Calculated properties

According to r2SCAN, tetragonal Ag1 Al1 Ni1 Ti3 (I4/mmm, tetragonal) has a heat of formation of -0.17 eV atom⁻¹.
At the OFR2 level, tetragonal Pt1 Rh2 Sc1 (P4/mmm, tetragonal) (remark: doubtful: it includes the strain energy of another functional's geometry) shows a heat of formation of -0.78 eV atom⁻¹.
At the optB88-vdW level, CaPd12Sn3 (P4/mmm) (remark: doubtful: it includes the strain energy of another functional's geometry) shows a heat of formation of -0.47 eV atom⁻¹.
At the r2SCAN level, orthorhombic Br3 K1 Sn1 (Cmcm, orthorhombic) (remark: doubtful: it includes the strain energy of another functional's geometry) shows a heat of formation of -1.41 eV atom⁻¹.
According to MACE-MPA-0 (machine-learned potential), monoclinic Pb4 Se4 Sn1 Te4 Zn3 (C2/m, monoclinic) has a heat of formation of -0.35 eV atom⁻¹.
At the SevenNet-l3i5 (machine-learned potential) level, monoclinic Ac1 La1 Te4 Tl2 (P2/m, monoclinic) shows a heat of formation of -1.17 eV atom⁻¹.
According to PBEsol, tetragonal In1 Nb1 Ta1 (I4mm, tetragonal) has a heat of formation of 0.05 eV atom⁻¹.
According to r²SCAN+rVV10, hexagonal Au2 Sn3 (P6_3/mmc, hexagonal) (remark: doubtful: it includes the strain energy of another functional's geometry) has a heat of formation of -0.12 eV atom⁻¹.
According to LDA, monoclinic Ga1 La2 Pd4 Pt2 (C2/m, monoclinic) (remark: doubtful: it includes the strain energy of another functional's geometry) has a heat of formation of -0.83 eV atom⁻¹.
According to r2SCAN, monoclinic F8 Zn2 Zr1 (C2/m, monoclinic) has a heat of formation of -3.19 eV atom⁻¹.
At the HSE06 level, monoclinic Ba1 Cr1 Cu1 S3 (P2_1/m, monoclinic) (remark: doubtful: it includes the strain energy of another functional's geometry) shows a heat of formation of -1.31 eV atom⁻¹.
At the SOGGA11 level, trigonal Hf1 Mn8 Ti2 Zn1 (P3m1, trigonal) shows a heat of formation of -0.23 eV atom⁻¹.
According to r²SCAN+D3(BJ)-ATM, rhombohedral Hf1 Se6 V1 Zr1 (R3, rhombohedral) (remark: doubtful: it includes the strain energy of another functional's geometry) has a heat of formation of -1.28 eV atom⁻¹.
At the rVV10 level, a 2D form of monoclinic Hf2 Nb1 Te6 (C2/m, monoclinic) (1L) shows a heat of formation of -0.48 eV atom⁻¹.
At the MACE-MPA-0 (machine-learned potential) level, Li8O2Br3Cl (Amm2) shows a heat of formation of -1.81 eV atom⁻¹.
According to OFR2, tetragonal Au1 K1 O2 Rb4 Te1 (P4/mmm, tetragonal) has a heat of formation of -1.09 eV atom⁻¹.